a-HfO2 with a surface OH coverage of 6.7 per nm², reaction O-H* + HfCp(NMe2)3 → O-Hf(C5H5)(NMe2)2* + HNMe2 (HfCp(NMe2)3 = (cyclopentadienyl)tris(dimethylamido)hafnium) at a full inhibitor layer of acetic acid (bound by AcOH + OH* → C2H3O2* + H2O; 6.7 per nm²), less one molecule per cell,, cell footprint 1.19 nm², gas pressure set to 10 Pa | transition-state theory on ωB97M-V//r2SCAN+rVV10 (remark: not checked against measurements; a surface atom is drawn up, over an unknown barrier; from a constrained structure, not a true saddle; one patch of a glass that a learned potential made; the inhibitors move aside, over an unknown barrier; the top may be a constrained point on the way into the layer; with estimated vibrations) | Arrhenius activation energy E_a with the adsorbed state as initial state, T = 250 °C 2.10 eV | log10 of the forward rate constant from the adsorbed state (s⁻¹) at 250 °C -12.2 | log10 of the reaction probability at 250 °C -23.7
clean TiN(100), reaction [C6H5N]H* + AlH3(NMe3) → [C6H5N]AlH2(NMe3)* + H2 (AlH3(NMe3) = trihydrido(trimethylamine)aluminium) at a full inhibitor layer of aniline (bound by aniline → C6H6N* + ½ H2; 4.5 per nm²), 1.78 nm² periodic slab model | r2SCAN+rVV10 | H–H distance at the reaction center in the transition-state structure 1.03 Å | Al–N distance between the reacting atoms in the transition state 1.94 Å | N–H distance between the reacting atoms in the transition state 1.31 Å | Al–H distance between the reacting atoms in the transition state 1.86 Å